Calculated properties

intermetallic SmPtSn in P-62m, hexagonal by r2SCAN => average QTAIM atomic volume of Sm 18.2 Å^3, average QTAIM atomic volume of Pt 26.4 Å^3, average QTAIM atomic volume of Sn 22.6 Å^3